DFT results

| compound | system | functional | remark | polarization switching barrier starting from the polar form [meV per 5-atom cell] | switching barrier back from the reversed form [meV per 5-atom cell] |
|---|---|---|---|---|---|
| an α-In2Se3-type monolayer of AlInSeTe2 (Te-Al-Se-In-Te from the bottom) | the polar form is the one with its fourfold metal below, uniform polarization reversal at fixed lattice | DFT-LDA | not checked against measurements; the gap closes away from the polar form, so it's sensitive to the k-mesh | 230.66 | 114.42 |